formula	symmetry	case	method	remark	result	observed
free-standing ZrO<sub>2</sub> slab (parent phase: monoclinic P21/c, orientation: (111), cation layers: 6)	-	bare	r2SCAN on r2SCAN+rVV10 geometries	not checked against measurements	surface energy γ (mean of both faces) 1.3 J/m2; relative energy ΔE referenced to monoclinic P21/c bulk 344.7 meV per cation; magnitude of the vacuum-level offset between the two faces 0.00 eV	-
polar o-phase (Pca21) HfO<sub>2</sub> (100) film with 6 layers of metal ions and vacuum on both sides	-	polar axis c, with 1 HF taken up on each face per 25 Å² cell	LDA on r2SCAN+rVV10 geometries	not checked against measurements	surface energy γ (mean of both faces, relative to the crystal and free HF at 0 K) 0.1 J/m2; E<sub>rel</sub> w.r.t. monoclinic P21/c bulk and HF(g) at 0 K 73.9 meV per cation; energy of the parent bulk crystal relative to the bulk monoclinic (P21/c) phase 48.6 meV per cation; integral adsorption energy per HF, starting from the uncovered film (negative for exothermic uptake) -2.863 eV	-
a free-standing (010) film of 6 cation layers cut from monoclinic (P21/c) Hf0.5Zr0.5O2	-	Hf and Zr in alternate planes, with 1 H2O taken up on each face per 27 Å² cell	LDA on r2SCAN+rVV10 geometries	the same calculation in r2SCAN+rVV10 missed its lab check	surface energy γ (mean of both faces, relative to the crystal and free H2O at 0 K) 0.6 J/m2; integral adsorption energy per H<sub>2</sub>O, starting from the uncovered film (negative for exothermic uptake) -1.780 eV	-
wurtzite GaN (0001) slab model (space group P63mc, 2 cation layers, no substrate)	-	2×2 cell, with 3 × (F⁻ added on the positive face and H⁺ added on the negative face) per 35 Å² cell	LDA on r2SCAN+rVV10 geometries	not checked against measurements	surface energy γ (mean of both faces, relative to the crystal and free HF at 0 K) 0.1 J/m2; ΔE vs. bulk WZ (P63mc) + free HF at 0 K 47.6 meV per cation	-
Cu	Fm-3m	(465) surface, unreconstructed, vicinal to (111)	LDA on rescaled PBEsol geometries	not checked against measurements	surface energy γ 1.9 J/m2	Cu (Fm-3m): mean surface energy 1.75 J/m² (in ultra high vacuum or helium)
scandium trialuminide	-	(223) face, L12 structure, unreconstructed, vicinal to (111), lowest-energy edge termination in PBEsol at midway chemical potentials, whose least coordinated atom is Sc with 7 neighbours, with 0.33 more Sc atoms per period than the crystal and its terraces would have	RPBE on rescaled PBEsol geometries	not checked against measurements	surface energy γ (chemical potentials midway between the pure elements' limits) 1.2 J/m2	-
scandium monosilicide	Cmcm, #63	(130) face, outer planes as cut: Si/Sc/Sc/Si at depths of 0.0/0.4/0.8/1.2 Å, axes: 4.0 × 9.9 × 3.7 Å	RPBE//rev-vdW-DF2	not checked against measurements	surface energy γ 1.5 J/m2	-
free-standing rs-MgO(100) (bulk space group Fm-3m, thickness of 7 cation layers)	-	3×3 cell, bare	LDA on r2SCAN+rVV10 geometries	not checked against measurements	surface energy γ (mean of both faces) 1.2 J/m2; energy relative to the bulk rock salt (Fm-3m) phase 187.2 meV per cation; magnitude of the vacuum-level offset between the two faces 0.00 eV	-